Q: What does DFT (r2SCAN) give for B2Hf4InSn (P-6m2)?
A: The field gradient Vzz (In) is -28.2 ×10²¹ V/m², the field gradient's asymmetry (In) is 0.00, the quadrupole coupling size (In) is 527 MHz, the highest NQR line (In) is 87.8 MHz, the field gradient Vzz (Sn) is -32.9 ×10²¹ V/m² and the field gradient's asymmetry (Sn) is 0.00.

Q: What does r2SCAN+rVV10 give for C16H16ClN3O4 (P-1)?
A: The field gradient Vzz (Cl) is 33.9 ×10²¹ V/m², the field gradient's asymmetry (Cl) is 0.03, the quadrupole coupling size (Cl) is 67.0 MHz and the highest NQR line (Cl) is 33.5 MHz.

Task: estimate the r2SCAN+rVV10 result for Br3PdSe (C2/c).
Answer: field gradient Vzz (Se) -49.3 ×10²¹ V/m² and field gradient's asymmetry (Se) 0.57

Task: estimate the DFT (r2SCAN) result for ordered AgAlSe1.5S0.5 (C2).
Answer: field gradient Vzz (Ag) 5.16 ×10²¹ V/m², field gradient's asymmetry (Ag) 0.45, field gradient Vzz (Al) -0.21 ×10²¹ V/m², field gradient's asymmetry (Al) 0.34, quadrupole coupling size (Al) 0.760 MHz and highest NQR line (Al) 0.223 MHz

Q: What does DFT (r2SCAN) give for MoV (Imma)?
A: The field gradient Vzz (V) is -0.50 ×10²¹ V/m², the field gradient's asymmetry (V) is 0.15, the quadrupole coupling size (V) is 0.627 MHz, the highest NQR line (V) is 0.134 MHz, the field gradient Vzz (Mo) is 1.35 ×10²¹ V/m² and the field gradient's asymmetry (Mo) is 0.95.

Q: What does DFT (r2SCAN) give for BiCuHfS4 (Imma)?
A: The field gradient Vzz (Bi) is 9.35 ×10²¹ V/m², the field gradient's asymmetry (Bi) is 0.85, the quadrupole coupling size (Bi) is 95.4 MHz, the highest NQR line (Bi) is 14.9 MHz, the field gradient Vzz (Cu) is 1.19 ×10²¹ V/m² and the field gradient's asymmetry (Cu) is 0.35.

Task: estimate the DFT (r2SCAN) result for Gd2O6U (Immm).
Answer: field gradient Vzz (Gd) 2.67 ×10²¹ V/m², field gradient's asymmetry (Gd) 0.41, quadrupole coupling size (Gd) 81.8 MHz and highest NQR line (Gd) 42.0 MHz

Task: estimate the r2SCAN+U result for BaYMn2O5 (P4/nmm).
Answer: field gradient Vzz (Ba) 11.1 ×10²¹ V/m², field gradient's asymmetry (Ba) 0.00, quadrupole coupling size (Ba) 63.5 MHz, highest NQR line (Ba) 31.7 MHz and field gradient Vzz (Y) -0.04 ×10²¹ V/m²

Task: estimate the r2SCAN+U result for CaMnO24Sr7Ti7 (R3m).
Answer: field gradient Vzz (Ca) -0.13 ×10²¹ V/m², field gradient's asymmetry (Ca) 0.00, quadrupole coupling size (Ca) 0.128 MHz, highest NQR line (Ca) 0.027 MHz, field gradient Vzz (Mn) -0.103 ×10²¹ V/m² and field gradient's asymmetry (Mn) 0.00

Q: What does r2SCAN+rVV10 give for F2HP (P212121)?
A: The field gradient Vzz (P) is -19.8 ×10²¹ V/m², the field gradient's asymmetry (P) is 0.43, the field gradient Vzz (H) is 1.55 ×10²¹ V/m², the field gradient's asymmetry (H) is 0.03, the quadrupole coupling size (H) is 0.107 MHz and the highest NQR line (H) is 0.081 MHz.

Q: What does r2SCAN+rVV10 give for ordered AgI0.5Br0.25Cl0.25 (I-42m)?
A: The field gradient Vzz (Br) is -16.8 ×10²¹ V/m², the field gradient's asymmetry (Br) is 0.00, the quadrupole coupling size (Br) is 125 MHz, the highest NQR line (Br) is 62.6 MHz, the field gradient Vzz (Cl) is -7.60 ×10²¹ V/m² and the field gradient's asymmetry (Cl) is 0.00.

Q: What does r2SCAN+rVV10 give for CaSe4Y2 (Imma)?
A: The field gradient Vzz (Ca) is -1.25 ×10²¹ V/m², the field gradient's asymmetry (Ca) is 0.07, the quadrupole coupling size (Ca) is 1.23 MHz and the highest NQR line (Ca) is 0.264 MHz.

Task: estimate the r2SCAN+rVV10 result for Cs2LiCdSb2 (Ibam).
Answer: field gradient Vzz (Cs) -0.99 ×10²¹ V/m², field gradient's asymmetry (Cs) 0.28, quadrupole coupling size (Cs) 0.082 MHz, highest NQR line (Cs) 0.017 MHz, field gradient Vzz (Li) 0.07 ×10²¹ V/m² and field gradient's asymmetry (Li) 0.81

Q: What does r2SCAN+rVV10 give for Cl6CsLiSb (P312)?
A: The field gradient Vzz (Cs) is -7.30 ×10²¹ V/m², the field gradient's asymmetry (Cs) is 0.00, the quadrupole coupling size (Cs) is 0.606 MHz, the highest NQR line (Cs) is 0.130 MHz, the field gradient Vzz (Li) is 0.00 ×10²¹ V/m² and the field gradient Vzz (Sb) is -0.37 ×10²¹ V/m².

Q: What does r2SCAN+U+rVV10 give for BrFeI2 (Imm2)?
A: The field gradient Vzz (Br) is 23.2 ×10²¹ V/m², the field gradient's asymmetry (Br) is 0.11, the quadrupole coupling size (Br) is 173 MHz and the highest NQR line (Br) is 86.7 MHz.

Q: What does DFT (r2SCAN) give for Mo2Pd6Pt (C2/m)?
A: The field gradient Vzz (Mo) is -3.56 ×10²¹ V/m², the field gradient's asymmetry (Mo) is 0.73, the quadrupole coupling size (Mo) is 1.89 MHz and the highest NQR line (Mo) is 0.523 MHz.